With r2SCAN+U, we obtain for SnMo₅O₈ (space group P2₁/c) a distance between the nearest molybdenum and oxygen atoms of 1.99 Å and a distance between the nearest tin and oxygen atoms of 2.19 Å.
Calculations on K2CaPaSe4 (space group P2/m) with r2SCAN+rVV10 yield a mean Bader basin volume V_Bader of K of 21.5 Å^3, a mean Bader basin volume V_Bader of Ca of 14.0 Å^3, a mean Bader basin volume V_Bader of Pa of 21.7 Å^3 and a mean Bader basin volume V_Bader of Se of 39.7 Å^3.
With r2SCAN+rVV10, we obtain for HgSb₂ (space group I4₁/amd) a mean atomic volume of 26.7 Å³ per atom.
With r²SCAN, we obtain for SrS₄O₁₃ (space group C2/c) a mean Bader basin volume V_Bader of Sr of 17.0 Å^3, a mean Bader basin volume V_Bader of S of 4.0 Å^3 and a mean Bader basin volume V_Bader of O of 15.9 Å^3.